Computed values

HSE06+D3 run on H3OBr (R3m, #160), nanosheet, 1L finished: calculated minimum direct band gap = 6.750 eV
DFT (r2SCAN) run on Zr3Ti2TaN6 (zirconium titanium tantalum nitride) (C2/m, #12), (010) face, thickness t = 14.0 Å finished: work function φ = 2.81 eV
MACE-MPA-0 (machine-learned potential) run on YScInN3 (yttrium scandium indium nitride) (Pmmn, #59), point defect Sn_In, 1/8 substitution finished: substitution energy = 0.46 eV
hybrid DFT (HSE06) run on Sc4BiSe2 (scandium bismuth selenide) (P21/m, #11), point defect Sn_Bi, 1/4 substitution finished: substitution energy = -0.07 eV
DFT (r2SCAN) run on intermetallic RuIr2NiAl4 (P4mm, #99), (110) face, thickness t = 8.4 Å finished: electronic density of states near the Fermi level (within about 0.2 eV) = 0.435 states/eV per atom
DFT (LDA) run on BaH2TeO2F4 (Pmn21), Bi substituting for Te, 1 in 4 finished: net spin magnetic moment per cell = 1 Bohr magnetons, maximum atom-resolved spin moment = 0.193 Bohr magnetons
BEEF-vdW run on RhPdBi4 (P4/mmm), Cd substituting for Bi, 1 in 16 (remark: doubtful: it includes the strain energy of another functional's geometry) finished: substitution energy = 0.32 eV
DFT-PBEsol run on BaAgSbSe3 (P21/m), (010) surface, 12.7 Å film finished: ionization potential = 4.60 eV
mTASK run on CaCr2O6 (calcium chromium oxide) (C2/m, #12) finished: maximum atom-resolved spin moment = 1.339 Bohr magnetons
PBEsol+DMFT run on Sr2FeAs2O6 (C2/m) finished: maximum dynamically screened moment of a d shell in the paramagnetic state = 3.860 Bohr magnetons, largest unscreened (instantaneous) d-shell local moment = 3.880 Bohr magnetons
SevenNet-0 (machine-learned potential) run on LaLuCu2O6 (lanthanum lutetium copper oxide) (R32, #155) finished: cell volume per atom = 11.2 Å³/atom
r²SCAN+rVV10 run on BeHg2Te3 (beryllium mercury telluride) (Cmc21, #36), (100) face, thickness t = 19.6 Å finished: ionization potential = 5.17 eV
DFT-PBEsol run on intermetallic BaCaZn, (100) thin film, ≈14-Å-thick layer with the outermost Ca substituted by Sr, indices in the ordered crystal's lattice basis finished: electronic density of states near the Fermi level (within about 0.2 eV) = 1.007 states/eV per atom
HSE03 run on Zr4CSb2As, (11-20) thin film, ca. 7 Å thick finished: calculated VBM–CBM gap = 0.00 eV
MACE-MPA-0 (machine-learned potential) run on intermetallic V6Mo5Ir (Immm, #71), point defect Ir_Mo^0 (site 2 of 3), 24-atom supercell, elemental reference states finished: E_f = -0.92 eV
SevenNet-l3i5 (machine-learned potential) run on intermetallic Ni6Sn4InBi (Amm2, #38) finished: bulk modulus B = 107 GPa
hybrid DFT (HSE06) run on In2PAs (P4/mmm, #123), (110) face, thickness t = 11.1 Å finished: work function φ = 4.83 eV
r²SCAN+D4 run on InB3P2As2 (Amm2, #38) (remark: doubtful: the average over energy may be far from the value at the Fermi level itself, and can even change the other way) finished: electronic density of states near the Fermi level (within about 0.4 eV) = 0.041 states/eV per atom
DFT-PBEsol run on NbV3O8 (Pm), neutral V vacancy (site 1 of 3), 24-atom cell finished: mean radial displacement of the defect's first coordination shell (positive outward) = 0.254 angstrom, max. displacement of host atoms = 0.623 angstrom
DFT (LDA) run on HfZr2PtAuNiAl3 (Imm2, #44) (remark: doubtful: it includes the strain energy of another functional's geometry) finished: mixing energy relative to HfZr2Pt2NiAl3 and HfZr2Au2NiAl3 in the Amm2 structure = 6.610 meV per atom
DFT-PBEsol run on Hf3C2N (P-3m1) (remark: without LO-TO splitting) finished: maximum zone-center phonon frequency (no LO-TO splitting) = 658 1/cm
DFT-PBEsol run on ScSe2 (scandium selenide), (001) thin film, ≈10 Å thick, Se → Te substitution at the outermost Se sites finished: avg. NN distance rNN = 2.592 angstrom, thickness between the outermost atoms = 9.302 angstrom, distance from a substituted site to the nearest host atom in the film = 2.558 angstrom
DFT-PBEsol run on W2P3 (tungsten phosphide) (C2/m, #12) finished: bulk modulus B = 160 GPa
PBEsol+SOC run on intermetallic LuNi, (010) thin film, ca. 8 Å thick finished: work function φ = 3.76 eV